{"compound": "Hf(NH2)(HI)I3* formation from Hf(NH3)I4* on Hf/N-terminated HfN(100)", "method": "harmonic transition-state theory on r2SCAN+rVV10//rev-vdW-DF2", "remark": "the same calculation in rev-vdW-DF2 missed its lab check on barriers", "log10 of the forward rate constant in s⁻¹ (200 °C)": -3.9, "log10 of the forward rate constant in s⁻¹ (300 °C)": -1.2, "log10 of the forward rate constant in s⁻¹ (400 °C)": 0.8, "log10 of the backward rate constant in s⁻¹ (300 °C)": 10.1}
{"compound": "RhCl(CO)* → RhCl* + CO* on Rh(100)", "method": "harmonic transition-state theory on optB88-vdW//rev-vdW-DF2", "remark": "the same calculation in rev-vdW-DF2 missed its lab check on barriers", "log10 of the forward rate constant in s⁻¹ (200 °C)": 8.8, "log10 of the forward rate constant in s⁻¹ (300 °C)": 9.5, "log10 of the forward rate constant in s⁻¹ (400 °C)": 10.0, "log10 of the backward rate constant in s⁻¹ (300 °C, per site at unit coverages)": 10.0}
{"compound": "MoOCl3* + H* → MoOCl2* + HCl* over Mo(110) at an H precoverage of 10.7 per nm²", "system": "supercell area of 1.12 nm²", "method": "harmonic transition-state theory on rev-vdW-DF2", "remark": "this method missed its lab check on clean surfaces' barriers; it may split as it lands; the barrier may be too high, as the path starts above the reactants' lowest state; the path's real top is probably higher; only an estimate, as no saddle converged; may be too fast, as any rise to the separated fragments isn't counted", "log10 of the forward rate constant in s⁻¹ (200 °C, per site at unit coverages)": -9.5, "log10 of the forward rate constant in s⁻¹ (300 °C, per site at unit coverages)": -5.0, "log10 of the forward rate constant in s⁻¹ (400 °C, per site at unit coverages)": -1.9}
{"compound": "H abstraction from CH3OH* forming CH3O* and H* on Ru(10-15) functionalized with 1.8 acac per nm²", "system": "1.69 nm² cell, acac: acetylacetonate", "method": "harmonic transition-state theory on rev-vdW-DF2", "remark": "this method missed its lab check on clean surfaces' barriers; the barrier may be too high, as the path starts above the reactants' lowest state", "log10 of the forward rate constant in s⁻¹ (200 °C)": 2.1, "log10 of the forward rate constant in s⁻¹ (300 °C)": 4.1, "log10 of the forward rate constant in s⁻¹ (400 °C)": 5.5, "log10 of the backward rate constant in s⁻¹ (300 °C, per site at unit coverages)": -2.3}
{"compound": "reaction Ti(CH3)Cl3* + H* → Ti(CH3)Cl2* + HCl* on Al-terminated γ-TiAl(110) precovered with 8.8 H per nm²", "system": "supercell area of 1.37 nm²", "method": "harmonic transition-state theory on RPBE//rev-vdW-DF2", "remark": "only an estimate, as no saddle converged; may be too fast, as any rise to the separated fragments isn't counted", "log10 of the forward rate constant in s⁻¹ (200 °C, per site at unit coverages)": -6.1, "log10 of the forward rate constant in s⁻¹ (300 °C, per site at unit coverages)": -2.4, "log10 of the forward rate constant in s⁻¹ (400 °C, per site at unit coverages)": 0.2}
{"compound": "dissociation of adsorbed BH into adsorbed B and H on Ir(100)", "method": "harmonic transition-state theory on r2SCAN+rVV10//rev-vdW-DF2", "remark": "the same calculation in rev-vdW-DF2 missed its lab check on barriers; the saddle is mainly another motion than the bond's breaking", "log10 of the forward rate constant in s⁻¹ (200 °C)": 11.0, "log10 of the forward rate constant in s⁻¹ (300 °C)": 11.4, "log10 of the forward rate constant in s⁻¹ (400 °C)": 11.7, "log10 of the backward rate constant in s⁻¹ (300 °C, per site at unit coverages)": 6.0}
{"compound": "SiH3SiH_ad → SiH3_ad + SiH_ad on ZrSi2(021) (Si-term., c < a < b)", "method": "harmonic transition-state theory on optB88-vdW//rev-vdW-DF2", "remark": "the same calculation in rev-vdW-DF2 missed its lab check on barriers; a bond is so stretched that an adsorbate may be little more than its pieces; the barrier may be far too high, as the path may not begin at the reactant's lowest pose; the path may not begin at the reactant's pose", "log10 of the forward rate constant in s⁻¹ (200 °C)": 7.1, "log10 of the forward rate constant in s⁻¹ (300 °C)": 8.1, "log10 of the forward rate constant in s⁻¹ (400 °C)": 8.9}
{"compound": "reaction Ti(N(CH3)2)3(Cp)* → Ti(CH3NCH2)(N(CH3)2)2(Cp)* + H* on Si-terminated C54-TiSi2(111) precovered with 4.4 I per nm²", "system": "supercell area of 1.82 nm²", "method": "harmonic transition-state theory on rev-vdW-DF2", "remark": "this method missed its lab check on clean surfaces' barriers; may be too fast, as any rise to the separated fragments isn't counted", "log10 of the forward rate constant in s⁻¹ (200 °C)": 5.0, "log10 of the forward rate constant in s⁻¹ (300 °C)": 6.1, "log10 of the forward rate constant in s⁻¹ (400 °C)": 6.8, "log10 of the reaction probability per collision from the gas (300 °C, if the layer doesn't block it)": -7.5}
{"compound": "reaction of Al(CH3CH(CH2)CH3)3Cl* with RuCl(CO)3* to give Al(CH3CH(CH2)CH3)2Cl* and Ru(CH3CH(CH2)CH3)Cl(CO)3* on the Al/Ru-terminated (110) surface of RuAl", "method": "harmonic transition-state theory on RPBE//rev-vdW-DF2", "remark": "a much lower path may exist", "log10 of the forward rate constant in s⁻¹ (200 °C, per site at unit coverages)": -4.0, "log10 of the forward rate constant in s⁻¹ (300 °C, per site at unit coverages)": -0.8, "log10 of the forward rate constant in s⁻¹ (400 °C, per site at unit coverages)": 1.4}
{"compound": "surface reaction CH3CH* → CH3* + CH* on tetragonal MoSi2(110) (Mo/Si termination)", "method": "harmonic transition-state theory on optB88-vdW//rev-vdW-DF2", "remark": "the same calculation in rev-vdW-DF2 missed its lab check on barriers", "log10 of the forward rate constant in s⁻¹ (200 °C)": 3.7, "log10 of the forward rate constant in s⁻¹ (300 °C)": 5.3, "log10 of the forward rate constant in s⁻¹ (400 °C)": 6.5, "log10 of the backward rate constant in s⁻¹ (300 °C, per site at unit coverages)": 1.0}
{"compound": "chlorine transfer to the surface (WO2Cl2* → WO2Cl* + Cl*) on tetragonal WSi2(112) with Si termination and an initial Cl adatom density of 8.0 nm⁻²", "system": "supercell area of 1.24 nm²", "method": "harmonic transition-state theory on optB88-vdW//rev-vdW-DF2", "remark": "the same calculation in rev-vdW-DF2 missed its lab check on clean surfaces' barriers; the surface itself rearranges; the layer rearranges into a higher form than its reference, and a lower one may exist; an adsorbed state may be short-lived; the layer has a lower arrangement that the search missed; the saddle has no imaginary mode on a rigid slab; may include a further rebuilding of the surface; may be too fast, as any rise to the separated fragments isn't counted", "log10 of the forward rate constant in s⁻¹ (200 °C)": 11.2, "log10 of the forward rate constant in s⁻¹ (300 °C)": 11.4, "log10 of the forward rate constant in s⁻¹ (400 °C)": 11.6}
{"compound": "reaction Cu(hfac)(cod)* + H* → Cu(cod)* + Hhfac* on Al-terminated θ-CuAl2(001) precovered with 13.7 H per nm²", "system": "1.83 nm² cell, Hhfac: hexafluoroacetylacetone (enol), cod: 1,5-cyclooctadiene, hfac: hexafluoroacetylacetonate", "method": "harmonic transition-state theory on RPBE//rev-vdW-DF2", "remark": "the surface itself rearranges; the layer rearranges into a higher form than its reference, and a lower one may exist; an adsorbed state may be short-lived; it may split as it lands; may include a further rebuilding of the surface; only an estimate, as no saddle converged; may be too fast, as any rise to the separated fragments isn't counted", "log10 of the forward rate constant in s⁻¹ (200 °C, per site at unit coverages)": -7.2, "log10 of the forward rate constant in s⁻¹ (300 °C, per site at unit coverages)": -3.7, "log10 of the forward rate constant in s⁻¹ (400 °C, per site at unit coverages)": -1.2}
{"compound": "dissociation of adsorbed CH2OH into CHOH* and H* on Al-terminated Ni2Al3(10-11)", "method": "harmonic transition-state theory on RPBE//rev-vdW-DF2", "log10 of the forward rate constant in s⁻¹ (200 °C)": -1.3, "log10 of the forward rate constant in s⁻¹ (300 °C)": 1.3, "log10 of the forward rate constant in s⁻¹ (400 °C)": 3.1, "log10 of the backward rate constant in s⁻¹ (300 °C, per site at unit coverages)": 4.2}
{"compound": "reaction Ni(cyclo[CCHCHCHCH])* → Ni* + cyclo[CCHCHCHCH]* on Ni-terminated δ-Ni2Si(100) (axes b < a < c)", "method": "harmonic transition-state theory on r2SCAN+rVV10//rev-vdW-DF2", "remark": "the same calculation in rev-vdW-DF2 missed its lab check on barriers; an adsorbate's ring lies on the surface, and has nearly left its metal; the saddle has no imaginary mode on a rigid slab", "log10 of the forward rate constant in s⁻¹ (200 °C)": 4.0, "log10 of the forward rate constant in s⁻¹ (300 °C)": 5.4, "log10 of the forward rate constant in s⁻¹ (400 °C)": 6.5}
{"compound": "reaction AlH(EtCp)* → AlH* + (EtCp)* on Al/Ir-terminated IrAl(110)", "method": "harmonic transition-state theory on rev-vdW-DF2", "remark": "this method missed its lab check on barriers; an adsorbate's ring lies on the surface, and has nearly left its metal", "log10 of the forward rate constant in s⁻¹ (200 °C)": 9.1, "log10 of the forward rate constant in s⁻¹ (300 °C)": 9.9, "log10 of the forward rate constant in s⁻¹ (400 °C)": 10.4}
{"compound": "cleavage of SiHCl3* into SiHCl2* + Cl* on a NiSi2(111) slab terminated by Si and pre-covered by 5.2 CH2CHCH2 per nm²", "system": "supercell area of 1.15 nm²", "method": "harmonic transition-state theory on optB88-vdW//rev-vdW-DF2", "remark": "the same calculation in rev-vdW-DF2 missed its lab check on clean surfaces' barriers; the surface itself rearranges; the layer has a lower arrangement that the search missed; the search may have missed a lower arrangement of the layer; the barrier may be too low, as DFT didn't follow the whole path", "log10 of the forward rate constant in s⁻¹ (200 °C)": -8.8, "log10 of the forward rate constant in s⁻¹ (300 °C)": -5.0, "log10 of the forward rate constant in s⁻¹ (400 °C)": -2.4, "log10 of the backward rate constant in s⁻¹ (300 °C, per site at unit coverages)": -2.6}
{"compound": "reaction Al(CH3CH(CH2)CH3)(acac)* → Al(CH3CH(CH2)CH3)* + acac* on Al-terminated NiAl(100)", "system": "acac: acetylacetonate", "method": "harmonic transition-state theory on r2SCAN+rVV10//rev-vdW-DF2", "remark": "the same calculation in rev-vdW-DF2 missed its lab check on barriers", "log10 of the forward rate constant in s⁻¹ (200 °C)": 1.5, "log10 of the forward rate constant in s⁻¹ (300 °C)": 3.6, "log10 of the forward rate constant in s⁻¹ (400 °C)": 5.1, "log10 of the backward rate constant in s⁻¹ (300 °C, per site at unit coverages)": 5.5}
{"compound": "Si2H6(ads) → 2 SiH3(ads) on TaSi2(10-12) (Si-terminated) with a preadsorbed Cl coverage of 9.2 nm⁻²", "system": "supercell area of 1.53 nm²", "method": "harmonic transition-state theory on RPBE//rev-vdW-DF2", "remark": "the surface itself rearranges; the layer rearranges into a lower form than its reference; it may split as it lands; the layer has a lower arrangement that the search missed; counts from the reactant's rearranged layer; the top may be too high, as its layer is in a higher form than the reactant's; may include a further rebuilding of the surface; the layer is metastable; only an estimate, as no saddle converged; the reactant is unbound in this method, so this means little", "log10 of the forward rate constant in s⁻¹ (200 °C)": -30.3, "log10 of the forward rate constant in s⁻¹ (300 °C)": -23.5, "log10 of the forward rate constant in s⁻¹ (400 °C)": -18.7}
{"compound": "reaction AlH2(iPr-amd)* → AlH(iPr-amd)* + H* on Co(0001)", "system": "iPr-amd: N,N'-diisopropylacetamidinate", "method": "harmonic transition-state theory on r2SCAN+rVV10//rev-vdW-DF2", "remark": "the same calculation in rev-vdW-DF2 missed its lab check on barriers; its magnetic state may differ from rev-vdW-DF2's", "log10 of the forward rate constant in s⁻¹ (200 °C)": 13.0, "log10 of the forward rate constant in s⁻¹ (300 °C)": 13.1, "log10 of the forward rate constant in s⁻¹ (400 °C)": 13.0, "log10 of the backward rate constant in s⁻¹ (300 °C, per site at unit coverages)": 13.1}
{"compound": "the reaction Pt(CH2CCH2)* → Pt* + CH2CCH2* on Pt(111)", "method": "harmonic transition-state theory on RPBE//rev-vdW-DF2", "remark": "the saddle has no imaginary mode on a rigid slab", "log10 of the forward rate constant in s⁻¹ (200 °C)": 4.4, "log10 of the forward rate constant in s⁻¹ (300 °C)": 5.9, "log10 of the forward rate constant in s⁻¹ (400 °C)": 6.9, "log10 of the backward rate constant in s⁻¹ (300 °C, per site at unit coverages)": 9.2}
{"compound": "formation of SiCl3* and H* from SiHCl3* on the Ni/Si-terminated NiSi(111) slab with PF3 preadsorbed at a surface density of 2.6 nm⁻²", "system": "supercell area of 1.16 nm²", "method": "harmonic transition-state theory on rev-vdW-DF2", "remark": "this method missed its lab check on clean surfaces' barriers; may be too fast, as any rise to the separated fragments isn't counted", "log10 of the forward rate constant in s⁻¹ (200 °C)": 4.0, "log10 of the forward rate constant in s⁻¹ (300 °C)": 5.3, "log10 of the forward rate constant in s⁻¹ (400 °C)": 6.3, "log10 of the reaction probability per collision from the gas (300 °C, if the layer doesn't block it)": -7.9}
{"compound": "the reaction Si2Cl6* → 2 SiCl3* on Co/Si-terminated CoSi(100) precovered with 3.4 PF3 per nm²", "system": "1.17 nm² cell", "method": "harmonic transition-state theory on RPBE//rev-vdW-DF2", "remark": "the barrier may be far too high, as the path may not begin at the reactant's lowest pose; may be too fast, as any rise to the separated fragments isn't counted; further bonds break past the saddle; the reactant is unbound in this method, so this means little", "log10 of the forward rate constant in s⁻¹ (200 °C)": -14.8, "log10 of the forward rate constant in s⁻¹ (300 °C)": -10.0, "log10 of the forward rate constant in s⁻¹ (400 °C)": -6.6}
{"compound": "the reaction SiH3CH2CHCH2* → CH2CHCH2* + SiH3* on Co/Si-terminated CoSi2(110)", "method": "harmonic transition-state theory on rev-vdW-DF2", "remark": "this method missed its lab check on barriers; the path may rise further; it probably has a faster way to split; only an estimate, as no saddle converged", "log10 of the forward rate constant in s⁻¹ (200 °C)": 1.9, "log10 of the forward rate constant in s⁻¹ (300 °C)": 3.7, "log10 of the forward rate constant in s⁻¹ (400 °C)": 4.9, "log10 of the backward rate constant in s⁻¹ (300 °C, per site at unit coverages)": -0.6, "log10 of the reaction probability per collision from the gas (300 °C)": -3.0}
{"compound": "elementary step AlH3Cl* → AlH2Cl* + H* on the Al/Cu-terminated η2-CuAl(001) surface, with cell axes ordered b < c < a", "method": "harmonic transition-state theory on rev-vdW-DF2", "remark": "this method missed its lab check on barriers", "log10 of the forward rate constant in s⁻¹ (200 °C)": 8.0, "log10 of the forward rate constant in s⁻¹ (300 °C)": 8.9, "log10 of the forward rate constant in s⁻¹ (400 °C)": 9.5, "log10 of the backward rate constant in s⁻¹ (300 °C, per site at unit coverages)": 10.3}
{"compound": "HCO* → CH* + O* over the clean Al-terminated D023-ZrAl3(110) surface", "method": "harmonic transition-state theory on RPBE//rev-vdW-DF2", "log10 of the forward rate constant in s⁻¹ (200 °C)": 10.5, "log10 of the forward rate constant in s⁻¹ (300 °C)": 11.0, "log10 of the forward rate constant in s⁻¹ (400 °C)": 11.3, "log10 of the backward rate constant in s⁻¹ (300 °C, per site at unit coverages)": -6.1}
{"compound": "reaction Si2H6* → 2 SiH3* on Ru/Si-terminated CsCl-type RuSi(110) precovered with 2.1 tmm per nm²", "system": "0.97 nm² cell, tmm: trimethylenemethane", "method": "harmonic transition-state theory on rev-vdW-DF2", "remark": "this method missed its lab check on clean surfaces' barriers; an adsorbate has partly split; it may split as it lands", "log10 of the forward rate constant in s⁻¹ (200 °C)": 4.2, "log10 of the forward rate constant in s⁻¹ (300 °C)": 5.8, "log10 of the forward rate constant in s⁻¹ (400 °C)": 7.0}
{"compound": "reaction Si3H8* → SiH3SiH2* + SiH3* on Si-terminated Mo3Si(110) precovered with 3.0 CO per nm²", "system": "supercell area of 1.35 nm²", "method": "harmonic transition-state theory on optB88-vdW//rev-vdW-DF2", "remark": "the same calculation in rev-vdW-DF2 missed its lab check on clean surfaces' barriers; it may split as it lands", "log10 of the forward rate constant in s⁻¹ (200 °C)": 8.1, "log10 of the forward rate constant in s⁻¹ (300 °C)": 9.0, "log10 of the forward rate constant in s⁻¹ (400 °C)": 9.6}